Task: estimate the LDA result for the (1 0 0) surface of Ag2CuInS4 [I-4] (t_film = 8.4 Å) (remark: doubtful: it includes the strain energy of another functional's geometry).
Answer: γ_surf 0.59 J/m2

Q: What does r2SCAN give for a neutral Y interstitial in Y2ScGa9 [P4/mmm] (24-atom cell)?
A: The greatest distance moved by any host atom is 2.349 Å.

Q: What does mBJ give for TaNbSbO7F [Amm2]?
A: The electron effective mass m* is 0.37 m0.

Q: What does B1WC give for an oxygen atom occupying a fluorine lattice site (O_F) in Hg3S2F2 [I2_13] (6.25% O doping) (remark: doubtful: the k-mesh, or the interpolation on it, may be too coarse)?
A: The theoretical largest spacing between adjacent energy levels near the Fermi level is 1.323 eV and the theoretical energy of the lowest unoccupied state relative to the highest occupied state is 1.323 eV.

Task: estimate the PBEsol result for a neutral cobalt antisite on the tin site (Co_Sn) in CoPt6Sn [P4/mmm] (32-site supercell) (remark: doubtful).
Answer: net spin magnetization integrated over the cell 3.149 Bohr magnetons

Q: What does HSEsol give for an indium atom occupying an antimony lattice site (In_Sb) in permingeatite (Cu3SbSe4) (1 in every 4 substituted)?
A: The N(E) within ~0.4 eV of EF is 0.241 states/eV per atom.

Task: estimate the mBEEF result for a neutral rhodium antisite on the hafnium site (Rh_Hf) (next to 9 Hf and 4 Rh) in Hf4RhCu [P4/mmm] (24-site supercell).
Answer: N(E) within ~0.4 eV of EF 0.728 states/eV per atom

Q: What does HSE06 give for the (1 1 0) surface of Zr3Fe2Cu [P4/mmm] (t_film = 6.6 Å)?
A: The workfunction is 3.94 eV.

Task: estimate the r2SCAN result for a zirconium atom occupying a gold lattice site (Zr_Au) in NbAu2 [P6/mmm] (3.12% Zr doping).
Answer: N(E) within ~0.4 eV of EF 0.464 states/eV per atom

Q: What does BLYP give for a nickel atom occupying a chromium lattice site (Ni_Cr) in Cr2Rh [Fd-3m] (1 in every 16 substituted) (remark: doubtful: it includes the strain energy of another functional's geometry)?
A: The substitution energy E_sub is 0.37 eV.

Q: What does PET-OMAD-S (machine-learned potential) give for Al5As2Sb3 [R3m]?
A: The Hill shear modulus is 28.71 GPa, the VRH Young's modulus is 73.32 GPa, the elastic modulus C11 is 96.39 GPa, the elastic modulus C12 is 34.60 GPa, the elastic modulus C13 is 31.04 GPa and the elastic modulus C33 is 107.3 GPa.

Q: What does HISS+SOC give for the (100) surface of ScAgSe2 [P212121] (7.9 Å film)?
A: The electron affinity χ is 3.55 eV.

Task: estimate the PBEsol result for the (11-20) surface of V2Ru3Ge2 [R3m] (t_film = 8.3 Å).
Answer: γ_surf 2.30 J/m2

Task: estimate the r2SCAN+rVV10+SOC result for a nanosheet of WSTe [R3m] (2-layer) (remark: doubtful).
Answer: electron effective mass m* 0.55 m0

Task: estimate the r2SCAN result for the (0 1 0) surface of TlInTiF6 [Cm] (t_film = 12.1 Å).
Answer: electron affinity χ 3.98 eV

Task: estimate the optB88-vdW result for TaSiC2 [P-4m2].
Answer: N(E) within ~0.4 eV of EF 0.277 states/eV per atom

Q: What does SOGGA give for the (11-20) surface of TaWC2 [P-6m2] (t_film = 7.4 Å)?
A: The workfunction is 4.36 eV.

Task: estimate the AM05 result for Ca3Pt4Si2 [C2/m].
Answer: N(E) within ~0.4 eV of EF 0.475 states/eV per atom

Task: estimate the HSEsol result for the (1 1 0) surface of Ti2GeO6 [C2/c] (t_film = 7.7 Å).
Answer: theoretical Eg^dir 5.378 eV

Task: estimate the LDA result for the (1 0 0) surface of BaSrSi [Pnma] (t_film = 12.6 Å) (remark: doubtful: it includes the strain energy of another functional's geometry).
Answer: γ_surf 0.78 J/m2

Q: What does HSE06 give for a tellurium atom occupying a selenium lattice site (Te_Se) (site 4 of 4) in MgCd2SSe2 [Cm] (1 in every 12 substituted) (remark: doubtful: it includes the strain energy of another functional's geometry)?
A: The substitution energy E_sub is 0.67 eV.

Task: estimate the r2SCAN result for the (010) surface of Au4ZnGe [Fddd] (6.7 Å film).
Answer: N(E) within ~0.2 eV of EF 0.435 states/eV per atom

Q: What does r2SCAN+SOC give for the (10-10) surface of Y3Ag2Al [P-3m1] (t_film = 8.7 Å)?
A: The N(E) within ~0.2 eV of EF is 0.737 states/eV per atom.

Q: What does vdW-DF3-opt2 give for NbTeSe [Cm] (remark: doubtful: it includes the strain energy of another functional's geometry)?
A: The ΔEf is -0.64 eV/atom.